DFT results

Compound & System & Theory & Remark & Mean F-Si ICOHP (added F bonded to 1 Si) [eV] & Mean F-Si bond order ICOBI (added F bonded to 1 Si) \\
\hline
initially bare Si(111), with adatoms and rest atoms (2×2), after adsorbing 0.7 HF per nm² & 1.53 nm² cell & r2SCAN+rVV10 & a rebuilt layer, which a real surface needn't reach; from a provisional projection & -7.87 & 0.64 \\
5.3 nm⁻² HF adsorbed on β-Si$_{3}$N$_{4}$(0001) with 6.0 nm⁻² NH$_{2}$ and 6.0 nm⁻² NH & 1.50 nm² surface cell & r2SCAN+rVV10 & from a provisional projection & -8.60 & 0.63 \\